{"formula": "tBuCOOH adsorbed on bare α-MoO3(010)", "case": "associative (non-dissociative) adsorption at 0.77 nm⁻²", "xc": "r2SCAN+rVV10", "E_def,surf [eV]": 0.06, "distortion energy of the adsorbate, E_dist,ads [eV]": 0.04, "interaction energy of the deformed adsorbate and surface [eV]": -0.67, "adsorption energy contribution from nonlocal vdW correlation [eV]": -0.30}
{"formula": "Hf(NMe2)4 adsorbed on GaN(0001), with OH on three in four of the top Ga atoms and H2O on the rest", "case": "coverage 0.95 per nm², reacted: split into HfC6H19N3 (with H from the surface, on O) and C2H7N (with H from the surface, unbound), 1 Hf-N bond opened", "xc": "r2SCAN+rVV10", "remark": "not checked against measurements; the slab has an unscreened polarization field; the surface is metastable, as it has a lower form; other products may be lower", "reaction energy for chemisorption from the gas, with reaction at the surface (negative = exothermic) [eV]": -3.49}
{"formula": "decomposition of adsorbed MoO(NH)Cl₄ to adsorbed MoOCl₄ and NH over the Mo/N-terminated (001) surface of β-Mo₂N", "xc": "harmonic transition-state theory on optB88-vdW//rev-vdW-DF2", "remark": "the same calculation in rev-vdW-DF2 missed its lab check on barriers", "log10 of the forward rate coefficient in s⁻¹ at 200 °C": 8.0, "log10 of the forward rate coefficient in s⁻¹ at 300 °C": 8.8, "log10 of the forward rate coefficient in s⁻¹ at 400 °C": 9.3, "300 °C reverse rate constant per site at unit coverages, log10(k/s⁻¹)": -10.5}
{"formula": "6-cation-layer unsupported (112) slab of anatase TiO₂ (space group I41/amd)", "case": "each surface carrying 3 added HF per 29 Å²", "xc": "r2SCAN+rVV10", "remark": "not checked against measurements; these methods wrongly put other TiO2 phases below rutile", "excess energy over bulk rutile (space group P42/mnm) and isolated HF at 0 K [meV per cation]": -323.2, "bulk energy difference ΔE (parent crystal minus P42/mnm rutile) [meV per cation]": -4.3}
{"formula": "amorphous multicomponent oxide with In, Ga and Zn cations in a mole ratio of 4:2:3", "case": "O atom (bonded to 1 In, 1 Ga and 2 Zn at 1.86 to 2.24 Å), defect-free, melt-quenched sample 2", "xc": "LAK on r2SCAN geometries", "remark": "such values missed their lab check; a learned potential made the glass", "¹⁷O QCC (C_Q) [MHz]": 3.38}
{"formula": "gaseous tBuBr", "case": "name: tert-butyl bromide", "xc": "binary-encounter-Bethe (BEB) theory on Hartree-Fock orbitals with an ωB97M-V threshold", "remark": "not checked against measurements", "maximum total ionisation cross section by electron impact [Å²]": 14.7, "peak position of the electron-impact ionization cross section [eV]": 70}
{"formula": "P42/nmc tetragonal ZrO₂, Mg on 3.12% of cation sites, compensating O vacancies on 1.56% of O sites", "case": "-2% biaxial strain relative to the polar phase's (111) plane, lowest-energy orientation for this phase, one Zr₃₁MgO₆₃ SQS cell", "xc": "r2SCAN+rVV10", "remark": "not checked against measurements", "smallest pseudocubic lattice constant [Å]": 5.067, "intermediate-length cell edge in the pseudocubic setting [Å]": 5.068, "longest pseudocubic lattice constant [Å]": 5.190}
{"formula": "bare m-HfO₂(1̄11) surface", "case": "ligand transfer O* + BF3 → O-BF2* + F*, which hands F to a top Hf atom (originally bonded to 6 O), surface unit cell of 1.31 nm²", "xc": "r2SCAN+rVV10", "remark": "not checked against measurements; the ligand ends on another atom", "ΔE (separated reactants → product, best site) [eV]": -2.37}